Ag<sub>2</sub>SnSTe<sub>2</sub> (Cm), Se-on-Te substitution, 1 in 12; revPBE0 (remark: doubtful); calculated largest E<sub>g</sub> near the Fermi energy 1.349 eV; calculated HOMO-LUMO gap 1.349 eV